First-principles data

[r²SCAN+U+rVV10] vanadium dichloride [Pnnm, orthorhombic]: largest local moment = 2.48 μB, magnetization = 0.00 T, magnetic energy difference ΔE = E_other − E_FM (lowest-energy other order) = -4 meV per magnetic atom
[r²SCAN+D4] NSOF5 [P-1, triclinic]: net spin moment = 0.00 μ_B/atom